Simulation summary

Al1 As2 In4 Sb3(100) surface in #44, 4.4 Å thick by DFT-r2SCAN → calculated band gap Eg 1.22 eV
Co1 Pd2(110) surface in #71, 10.9 Å thick by MEAM (force field) → surface energy per unit area 1.68 J/m2
Co1 Ni1 W2(010) surface in #12, 6.9 Å thick by DFT-HSE06 → density of states within about 0.2 eV of the Fermi energy 0.448 states/eV per atom, spin polarization near the Fermi level 6.49 %, highest spin magnetic moment among all atomic sites 2.142 Bohr magnetons
Ba2 Br2 C1 N2(010) surface in #12, 6.9 Å thick by DFT-r2SCAN → IP 4.59 eV
Al1 O6 V3 in #8 by DFT-PBEsol → magnetization M 0.54 Bohr magnetons per atom
As1 La2 Ni2 P1(112̄0) surface in #187, 4.1 Å thick by DFT-PBEsol → IP 3.39 eV
MgV2HfO6 in R3, Sb substituting for Hf, 1 in 4 by DFT-r2SCAN → total spin magnetic moment of the cell 17 Bohr magnetons, highest spin magnetic moment among all atomic sites 2.022 Bohr magnetons
Al1 In1 Pt4 Y2(101̄0) surface in #164, 3.8 Å thick by DFT-PBEsol (remark: doubtful) → density of states within about 0.2 eV of the Fermi energy 0.612 states/eV per atom
Pd1 Sc6 Si2 in #157, neutral Si vacancy, 27-atom supercell by DFT-PBEsol → density of states within about 0.4 eV of the Fermi energy 1.305 states/eV per atom
Bi4SeTe5 in C2/m, (010) surface, 4.3 Å film by DFT-HSE06 → calculated minimum direct band gap 0.686 eV
Fe8 In1 in #12 by DFT-r2SCAN → density of states within about 0.4 eV of the Fermi energy 0.691 states/eV per atom, spin polarization near the Fermi level -53.81 %, highest spin magnetic moment among all atomic sites 2.880 Bohr magnetons
Ag5Al6 in C2/m, (001) surface, 13.3 Å film by MS0 → calculated band gap Eg 0.00 eV
Pt1 Rh5(110) surface in #123, 3.8 Å thick by DFT-PBEsol → density of states within about 0.2 eV of the Fermi energy 2.212 states/eV per atom
Mn2ZnO6 in P-31m, neutral Cu interstitial, 27-atom cell, from the pure elements by MS-PBEl (remark: doubtful: it includes the strain energy of another functional's geometry) → E_form -1.15 eV
Al1 Au1 Cu1 In1 Te4 in #82 by DFT-PBEsol → E_f -0.22 eV per atom
Ru5Rh2Al7 in P2/m, Sn substituting for Al (site 3 of 4), 1 in 14 by PET-OMAD-S (machine-learned potential) → substitution energy E_sub 1.13 eV
Ag2 Ba1 Ga1 Ge1(100) surface in #129, 6.8 Å thick by r2SCAN+SOC (remark: doubtful: it includes the strain energy of another functional's geometry) → surface energy per unit area 0.79 J/m2
Ta7NbC4 in P3m1, B substituting for C (site 4 of 4), 25% B by DFT-r2SCAN → unit-cell edge length a 3.126 Å, unit cell dimension c 19.90 Å, average distance from the dopant site to its 6 nearest neighbors 2.232 Å, change in average atomic volume 1.413 %
In2GaAs3 in Cmc21, (100) surface, 4.1 Å film by rMS-RPBEl → EA 3.25 eV
Ge1 Ni3 Rh4(100) surface in #139, 3.8 Å thick by PBEsol+SOC → magnetization M 0.60 Bohr magnetons per atom
Ge1 In1 Mg2 Sr1 in #107, substitutional Au on the Mg site, substituted fraction x = 1/10 by DFT-HSE06 → density of states within about 0.4 eV of the Fermi energy 0.214 states/eV per atom
Nb1 Ni1 Ta1 in #69 by r2SCAN+SOC → density of states within about 0.4 eV of the Fermi energy 0.907 states/eV per atom
manganese aluminum(101) surface in #123, 8.5 Å thick by PET-OMat-S (machine-learned potential) → surface energy per unit area 1.66 J/m2
Pt4 Sc7 Zn2 Zr1 in #8, middle dopant–dopant configuration by DFT-PBEsol → density of states within about 0.4 eV of the Fermi energy 0.774 states/eV per atom, pairwise interaction energy ΔE_int (positive = repulsive) -0.149 eV
Mg2 Sr3 in #123 by DFT-r2SCAN → cell volume per atom 41.0 Å^3/atom
Ge2 Si2 Ta1 W1(110) surface in #123, 11.6 Å thick by DFT-PBEsol (remark: doubtful) → density of states within about 0.2 eV of the Fermi energy 0.584 states/eV per atom
ruthenium by HSEsol → density of states within about 0.2 eV of the Fermi energy 0.642 states/eV per atom, average Fermi velocity 7.975 10⁵ m/s
Au1 Co1 Sn4 in #166 by DFT-PBEsol → wavenumber of the lowest-lying optical phonon at the Brillouin zone centre (negative if imaginary) 58.34 cm-1
N3 Sc2 Zr1(101̄0) surface in #164, 13.8 Å thick by DFT-PBEsol → surface energy per unit area 2.97 J/m2
Cu1 Fe1 Zr3 in #12 by DFT-PBEsol → density of states within about 0.2 eV of the Fermi energy 0.969 states/eV per atom
Nb3Au in P4/mmm, (110) surface, 9.5 Å film by optB88-vdW → workfunction 4.16 eV
BaIr2As2 in I4/mmm by MACE-MPA-0 (machine-learned potential) → wavenumber of the lowest-lying optical phonon at the Brillouin zone centre (negative if imaginary) 50.97 cm-1